HfPd5Zn in P4/mmm, neutral Zn-on-Hf antisite, 28-atom cell, from the pure elements by PBEsol -> energy of formation 2.79 eV
AgCo<sub>5</sub>Ti<sub>4</sub> in P4/mmm, #123, (110) face, film thickness 4.2 Å by PBEsol -> surface energy γ 1.98 J/m^2
ZnMg<sub>2</sub>N<sub>2</sub> in C2/m, #12, (100) face, film thickness 18.5 Å by BEEF-vdW -> valence band maximum below the vacuum level 4.54 eV
GaAlHgTe<sub>2</sub>Se<sub>2</sub> in P1, #1 by r²SCAN (remark: doubtful) -> reciprocal of the direction-averaged inverse hole effective mass 0.330 m_0
MoRu4Co in P-6m2 by r²SCAN -> formation energy per atom 0.11 eV/atom
protactinium tetrachloride in I4<sub>1</sub>/amd, #141, (001) face, film thickness 5.6 Å by HSE06 -> net magnetization 0.20 Bohr magnetons per atom
InTi<sub>2</sub>N in P6<sub>3</sub>/mmc, #194, (11-20) face, film thickness 6.1 Å by LDA -> near-Fermi-level density of states (DOS, window half-width ≈ 0.2 eV) 0.649 states/eV per atom
Mo<sub>3</sub>NbS<sub>2</sub>Se<sub>6</sub> in P-6m2, #187 by r2SCAN+D3(BJ) -> near-Fermi-level density of states (DOS, window half-width ≈ 0.4 eV) 0.190 states/eV per atom
tavorite LiPVO<sub>4</sub>F, Sn<sub>P</sub> defect, 1 out of 4 by r²SCAN -> length of lattice vector a 5.174 Å, length of lattice vector b 5.511 Å, lattice parameter c 7.418 Å, average of the 4 shortest interatomic distances from the doping site 1.969 Å, relative change in volume per atom 3.790 %
orthorhombic beryllium silicon nitride, Ge<sub>Si</sub> defect, 1 out of 8 by PBEsol -> substitution energy 2.50 eV
juangodoyite CuNa<sub>2</sub>C<sub>2</sub>O<sub>6</sub>, Ag<sub>Na</sub> defect, 1 out of 8 by PBEsol -> length of lattice vector a 5.646 Å, length of lattice vector b 8.082 Å, lattice parameter c 6.175 Å, average of the 6 shortest interatomic distances from the doping site 2.503 Å, relative change in volume per atom -0.081 %
Ruddlesden-Popper Ba2ZrO4 in I4/mmm, Na substituting for Ba, 1 in 10 by SevenNet-l3i5 (machine-learned potential) -> substitution energy 3.33 eV
Au<sub>3</sub>Co<sub>2</sub>Hf<sub>3</sub> in P-62m, #189 by r²SCAN -> near-Fermi-level density of states (DOS, window half-width ≈ 0.4 eV) 0.595 states/eV per atom
Al<sub>10</sub>Cu<sub>4</sub>Ru in I4/mmm, #139, neutral C<sub>i</sub> defect, 30-atom simulation cell by r²SCAN -> near-Fermi-level density of states (DOS, window half-width ≈ 0.4 eV) 0.273 states/eV per atom
YLa<sub>5</sub>As<sub>6</sub> in C2/m, #12 by r²SCAN -> formation energy per atom -1.83 eV/atom
BaMgLaRuO6 in I-4, Sr substituting for Ba, 1 in 4 by PBEsol (remark: not the ground state) -> computed HOMO-LUMO energy gap ΔE<sub>HL</sub> 0.180 eV